Simulation summary

[PBE0-D3(BJ)//ωB97X-D3(BJ)] gas-phase ion-pair formation e⁻ + Mo(EtCp)(CO)2 → Mo(EtCp)(CO)⁻ + CO⁺ + e⁻ (remark: not checked against measurements; a ground state's spin is unsure): thermochemical threshold energy at 0 K = 15.43 eV
[r²SCAN] hcp Ru(0001) with 4.0 O atoms per nm², deposited at random and annealed, mean of 2 samples, 101 Å² surface cell (remark: not checked against measurements; the samples are probably one ordered structure): fraction of reflected electrons that keep their in-plane wavevector = 0.31, fraction of electrons reflected into another band = 0.52